{"formula": "CdHg2", "sg": "P6/mmm, No. 191", "case": "wavelength: 633, thickness: 10", "xc": "r2SCAN, for the best-conducting or the mean polarisation", "energy of the first plasmon for the polarisation of highest conductivity or averaged over polarisations [eV]": 6.83}
{"formula": "CoO2Pt delafossite", "xc": "r2SCAN+rVV10, for the best-conducting or the mean polarisation", "energy of the first plasmon for the polarisation of highest conductivity or averaged over polarisations [eV]": 5.30}
{"formula": "CaMg2Hg", "sg": "Cmcm", "xc": "r2SCAN, for the best-conducting or the mean polarisation", "energy of the first plasmon for the polarisation of highest conductivity or averaged over polarisations [eV]": 9.40}
{"formula": "CaGa6Sr2", "sg": "P6/mmm, No. 191", "xc": "r2SCAN, for the best-conducting or the mean polarisation", "remark": "above a zero of ε1 at 1.39 eV that is too damped to count", "energy of the first plasmon for the polarisation of highest conductivity or averaged over polarisations [eV]": 12.05}
{"formula": "AgBaCu", "sg": "P-6m2, No. 187", "case": "wavelength: 633, thickness: 10", "xc": "r2SCAN, for the best-conducting or the mean polarisation", "energy of the first plasmon for the polarisation of highest conductivity or averaged over polarisations [eV]": 5.88}
{"formula": "NbSe2", "sg": "P63/mmc, No. 194", "case": "wavelength: 633, thickness: 200", "xc": "r2SCAN, for the best-conducting or the mean polarisation", "energy of the first plasmon for the polarisation of highest conductivity or averaged over polarisations [eV]": 20.58}
{"formula": "RaNbO3", "sg": "Pm-3m", "xc": "r2SCAN, for the best-conducting or the mean polarisation", "energy of the first plasmon for the polarisation of highest conductivity or averaged over polarisations [eV]": 2.09}
{"formula": "Mg2NiZn3", "sg": "P63/mmc, No. 194", "xc": "r2SCAN, for the best-conducting or the mean polarisation", "energy of the first plasmon for the polarisation of highest conductivity or averaged over polarisations [eV]": 12.94}
{"formula": "Al6Cu2Pd", "sg": "P-62m, No. 189", "xc": "r2SCAN, for the best-conducting or the mean polarisation", "energy of the first plasmon for the polarisation of highest conductivity or averaged over polarisations [eV]": 16.73}
{"formula": "PRhSc", "sg": "Pnma, No. 62", "xc": "r2SCAN+rVV10, for the best-conducting or the mean polarisation", "energy of the first plasmon for the polarisation of highest conductivity or averaged over polarisations [eV]": 20.16}
{"formula": "HgNiSr4", "sg": "F-43m, No. 216", "case": "wavelength: 633, thickness: 10", "xc": "r2SCAN, for the best-conducting or the mean polarisation", "remark": "above a zero of ε1 at 1.18 eV that is too damped to count", "energy of the first plasmon for the polarisation of highest conductivity or averaged over polarisations [eV]": 6.71}
{"formula": "C2CaCr", "sg": "P63/mmc, No. 194", "case": "wavelength: 633, thickness: 10", "xc": "PBE, for the best-conducting or the mean polarisation", "energy of the first plasmon for the polarisation of highest conductivity or averaged over polarisations [eV]": 9.57}
{"formula": "LiMgCd", "sg": "Cmcm", "xc": "r2SCAN, for the best-conducting or the mean polarisation", "energy of the first plasmon for the polarisation of highest conductivity or averaged over polarisations [eV]": 9.87}
{"formula": "CaY2Zn4Ge2", "sg": "P-3m1", "xc": "r2SCAN, for the best-conducting or the mean polarisation", "energy of the first plasmon for the polarisation of highest conductivity or averaged over polarisations [eV]": 13.91}
{"formula": "ordered Hf0.8Ti0.2N", "sg": "R-3m, No. 166", "xc": "r2SCAN+rVV10, for the best-conducting or the mean polarisation", "energy of the first plasmon for the polarisation of highest conductivity or averaged over polarisations [eV]": 3.42}
{"formula": "Hg9Se", "sg": "R-3m, No. 166", "xc": "r2SCAN+rVV10, for the best-conducting or the mean polarisation", "energy of the first plasmon for the polarisation of highest conductivity or averaged over polarisations [eV]": 7.42}
{"formula": "SSeTa", "sg": "P3m1, No. 156", "xc": "r2SCAN, for the best-conducting or the mean polarisation", "energy of the first plasmon for the polarisation of highest conductivity or averaged over polarisations [eV]": 21.75}
{"formula": "Cl2Hf3Tc", "sg": "P4mm, No. 99", "xc": "r2SCAN, for the best-conducting or the mean polarisation", "energy of the first plasmon for the polarisation of highest conductivity or averaged over polarisations [eV]": 21.39}
{"formula": "AgAlMg", "sg": "Amm2, No. 38", "xc": "r2SCAN, for the best-conducting or the mean polarisation", "energy of the first plasmon for the polarisation of highest conductivity or averaged over polarisations [eV]": 11.73}
{"formula": "HfPRu", "sg": "Pnma, No. 62", "xc": "r2SCAN, for the best-conducting or the mean polarisation", "remark": "above a zero of ε1 at 0.87 eV that is too damped to count", "energy of the first plasmon for the polarisation of highest conductivity or averaged over polarisations [eV]": 22.13}
{"formula": "Ga3Pd2", "sg": "P-3m1, No. 164", "xc": "r2SCAN, for the best-conducting or the mean polarisation", "energy of the first plasmon for the polarisation of highest conductivity or averaged over polarisations [eV]": 13.96}
{"formula": "Au3CsK3", "sg": "P63/m, No. 176", "xc": "r2SCAN, for the best-conducting or the mean polarisation", "remark": "above a zero of ε1 at 0.57 eV that is too damped to count", "energy of the first plasmon for the polarisation of highest conductivity or averaged over polarisations [eV]": 5.03}
{"formula": "Bi4K3Li2", "sg": "I4/mmm, No. 139", "xc": "r2SCAN+rVV10, for the best-conducting or the mean polarisation", "energy of the first plasmon for the polarisation of highest conductivity or averaged over polarisations [eV]": 3.95}
{"formula": "Ca2Mg2Zn", "sg": "I4/mmm", "case": "wavelength: 250, thickness: 10", "xc": "PBEsol, for the best-conducting or the mean polarisation", "energy of the first plasmon for the polarisation of highest conductivity or averaged over polarisations [eV]": 10.55}